Computed values

| Compound | Case | Method | Remark | Result |
|---|---|---|---|---|
| V_O + 2 H near the a-Al2O3/a-InGaZn4O7 interface | 5.2 Å into the a-Al2O3 from interface 1 | r2SCAN | one site in one model; one charge is only metastable; the passivant doesn't stay bonded at the defect; includes a wider rearrangement of the stack; an unsure charge correction; the same calculation in HSE06 missed its lab check | transition level above valence band of amorphous InGaZn4O7 (+4/+2) 1.51 eV |
| Ga_Hf point defect close to the interface of amorphous HfO2 on amorphous InGaZn4O7 | at a depth of 0.7 Å in amorphous HfO2 from interface 1, 5-fold coordinated by O | TASK | one site in one model; the glass itself may hold the carrier; the same calculation in HSE06 missed its lab check | transition level above valence band of amorphous InGaZn4O7 (+1/-1) 0.10 eV |